Computed values

r2SCAN+rVV10 run on Fm-3m Pt(111) on Cmcm Ta3N5(001), fit 2 finished: shortest interatomic distance across the interface = 2.12 Å, interface dipole Δ = 1.74 eV
HSE06 + spin-orbit coupling run on Ge/Zn0.5625Cd0.4375S on Zn0.5625Cd0.4375S(110) finished: VBO (Ge relative to Zn₀.₅₆₂₅Cd₀.₄₃₇₅S) = 2.14 eV, theoretical Eg(Ge) = 0.633 eV, theoretical Eg(Zn₀.₅₆₂₅Cd₀.₄₃₇₅S) = 2.67 eV
r2SCAN+rVV10 with HSE06 band edges run on I-42m Cu₂ZnGeS₄ (110)/Cmc2₁ Y₃GaO₆ (110) heterointerface finished: VBO (Cu₂ZnGeS₄ relative to Y₃GaO₆) = 1.29 eV, CBO (Cu₂ZnGeS₄ relative to Y₃GaO₆) = -2.48 eV
r2SCAN+rVV10 run on Pmn2₁ WTe₂ (001)/Pca2₁ HfO₂ (110) interface finished: shortest interatomic distance across the interface = 3.00 Å, interface dipole Δ = -0.199 eV
r2SCAN+rVV10 run on I4/mmm In (101)/Pm-3m ZrIr₃ (111) interface finished: work of separation per unit area = 2.91 J m⁻², shortest interatomic distance across the interface = 2.76 Å, contact potential Vc = -0.823 eV
r2SCAN+rVV10 with HSE06 band edges run on P6₃/mcm Zr₅Al₃C (10-10) contact on P6₃/mmc MoSe₂ (0001) (remark: this method failed a lab check: a barrier's change between two metals on one substrate) finished: Ec − EF at the interface = 0.524 eV, EF − Ev at the interface = 0.878 eV
HSE06 + spin-orbit coupling run on GaAsP (31.25% P)/Hg₀.₁₈₇₅Zn₀.₁₈₇₅Mg₀.₆₂₅S heterostructure grown on GaAs(110) finished: VBO (GaAs₀.₆₈₇₅P₀.₃₁₂₅ relative to Hg₀.₁₈₇₅Zn₀.₁₈₇₅Mg₀.₆₂₅S) = 1.80 eV, theoretical Eg(GaAs₀.₆₈₇₅P₀.₃₁₂₅) = 1.50 eV, theoretical Eg(Hg₀.₁₈₇₅Zn₀.₁₈₇₅Mg₀.₆₂₅S) = 3.06 eV
r2SCAN with HSE06 band edges run on Ge (111)–Yb interface finished: Ec − EF at the interface = 0.343 eV, EF − Ev at the interface = 0.309 eV
r2SCAN+rVV10 with HSE06 band edges run on I-42d CdGeAs₂ (100)/Fd-3m ZnGa₂O₄ (100) heterointerface finished: VBO (CdGeAs₂ relative to ZnGa₂O₄) = 3.07 eV, CBO (CdGeAs₂ relative to ZnGa₂O₄) = -0.896 eV
r2SCAN+rVV10 run on MgBr₂/HfS₂ bilayer finished: interlayer binding energy per unit area = 11.0 meV Å⁻², separation between the two sheets = 3.44 Å, interface dipole Δ = -0.0792 eV
r2SCAN+rVV10 with HSE06 band edges run on Fm-3m Pd (100) contact on P-3m1 La₂O₃ (0001), lattice match 3 (remark: this method failed a lab check: a barrier's change between two metals on one substrate) finished: Ec − EF at the interface = 3.12 eV, EF − Ev at the interface = 2.15 eV
r2SCAN+rVV10 with HSE06 band edges run on Cmce LaOS (201)/Fd-3m Ge (100) heterointerface finished: VBO (LaOS relative to Ge) = -0.581 eV, CBO (LaOS relative to Ge) = 1.26 eV
r2SCAN+rVV10 run on P-3m1 TiSe₂ (0001)/Fm-3m Fe₃Si (111) interface finished: shortest interatomic distance across the interface = 2.29 Å
r2SCAN+rVV10 run on Pmc2₁ AlInN₂ (110) [wurtzite (10-10)]/P4₂/mnm MgH₂ (101) interface finished: work of separation per unit area = 1.52 J m⁻², shortest interatomic distance across the interface = 1.72 Å, interface dipole Δ = -0.416 eV
r2SCAN+rVV10 with HSE06 band edges run on Mo₀.₂₅W₀.₇₅Te₂/PtSeTe bilayer (remark: this method failed a lab check: barrier for holes) finished: VBO (PtSeTe relative to Mo₀.₂₅W₀.₇₅Te₂) = 0.0600 eV
r2SCAN+rVV10 with HSE06 band edges run on R3m MoS₂ (0001)/F-43m SiC (110) heterointerface, lattice match 3 finished: VBO (MoS₂ relative to SiC) = 1.10 eV, CBO (MoS₂ relative to SiC) = 0.290 eV
r2SCAN+rVV10 run on P-6m2 TaN(10-10) on P6222 CrSi2(10-10) finished: shortest interatomic distance across the interface = 1.78 Å
r2SCAN+rVV10 run on Im-3m Nb (100)/Fm-3m TbN (100) interface finished: shortest interatomic distance across the interface = 2.00 Å, interface dipole Δ = 0.871 eV
r2SCAN run on Au solute in Ni at 800 K finished: free energy change per solute atom on segregation from the bulk to grain boundaries = -0.580 eV, ΔE_seg (deepest site) = -0.970 eV, misfit volume ΔV = 7.64 Å^3
r2SCAN+rVV10 run on R-3m KDyS₂ (0001)/P6₃/mmc MoTe₂ (0001) interface finished: work of separation per unit area = 0.211 J m⁻², shortest interatomic distance across the interface = 3.45 Å, interface dipole Δ = -1.85 eV
r2SCAN run on K on ZnTe(001) finished: specific interface energy γi = -1.59 J m⁻²
r2SCAN+rVV10 run on Cmcm CrB(010) on R-3m Bi2Te3(0001) (remark: this method failed a lab check: work of separation) finished: work of separation per unit area = 2.08 J m⁻²
r2SCAN+rVV10 run on Pnnm PtGe2(110) on F-43m BeS(110) finished: shortest interatomic distance across the interface = 2.23 Å, interface dipole Δ = -0.380 eV
r2SCAN+rVV10 with HSE06 band edges run on P4/nmm TaMoN (001) contact on Fddd Sc₂Se₃ (001) (remark: this method failed a lab check: a barrier's change between two metals on one substrate) finished: Ec − EF at the interface = 0.171 eV, EF − Ev at the interface = 1.08 eV
r2SCAN+rVV10 with HSE06 band edges run on P4₂/mnm MgH₂ (100)/R-3m Bi₂Te₃ (0001) heterointerface finished: VBO (MgH₂ relative to Bi₂Te₃) = -1.60 eV, CBO (MgH₂ relative to Bi₂Te₃) = 3.02 eV
r2SCAN run on CaLa₂Bi₂ (Pnma) finished: total magnetic moment per atom = 0.37 μB/atom
r2SCAN+rVV10 with HSE06 band edges run on P43212 SiO2(100) on Fm-3m NaI(100), fit 3 finished: VBO (SiO₂ relative to NaI) = -4.57 eV, CBO (SiO₂ relative to NaI) = -1.45 eV
r2SCAN+rVV10 with HSE06 band edges run on Pnma Ni₂Ge (001) contact on I-42m Cu₂HgGeS₄ (110) (remark: this method failed a lab check: a barrier's change between two metals on one substrate) finished: Ec − EF at the interface = 0.311 eV, EF − Ev at the interface = 0.772 eV
r2SCAN+rVV10 run on P63/mmc Zr(0001) on R-3m Ba3V2O8(0001) finished: shortest interatomic distance across the interface = 2.21 Å, interface dipole Δ = 3.74 eV
r2SCAN+rVV10 with HSE06 band edges run on P63/mmc C(0001) on Ibam SiSe2(110) (remark: this method failed a lab check: a barrier's change between two metals on one substrate) finished: Ec − EF at the interface = 0.884 eV, EF − Ev at the interface = 1.77 eV
r2SCAN+rVV10 run on ZrNI/In2Se3-up bilayer (remark: unreliable, as it has next to no gap) finished: interlayer binding energy per unit area = 14.2 meV Å⁻², separation between the two sheets = 3.64 Å
r2SCAN+rVV10 with HSE06 band edges run on R-3m RbErS₂ (10-14)/Pm-3m BaSnO₃ (110) heterointerface (remark: 4f levels left out) finished: VBO (RbErS₂ relative to BaSnO₃) = 2.29 eV, CBO (RbErS₂ relative to BaSnO₃) = 2.87 eV